Calculated properties

Formula; Symmetry; Theory; Remark; Highest Γ-point phonon frequency [cm-1]
NNbTa; P4/nmm; PET-OMat-S (machine-learned potential); without LO-TO splitting; 576